First-principles data

Crystal & Symmetry & System & Theory & Result & experiment \\
\hline
Mg2La3Ag & P4/mmm & (101) surface, 11.0 Å film & HSEsol & density of states within about 0.2 eV of the Fermi energy 0.795 states/eV per atom & - \\
(010) TiNi surface & Pnma & 6.1 Å film & HSE06 & computed band gap 0.00 eV & bulk TiNi (austenite, Pm-3m): band gap 0 eV (metallic, no gap) \\
(10$\bar{1}$0) GaIn$_2$AgSc$_4$ surface & R$\bar{3}$m & 4.2 Å film & PBEsol & surface energy σ 1.34 J/m^2 & - \\
Pd2CuSn & Pmmm & - & MACE-MPA-0 (machine-learned potential) & formation enthalpy -0.35 eV per atom & - \\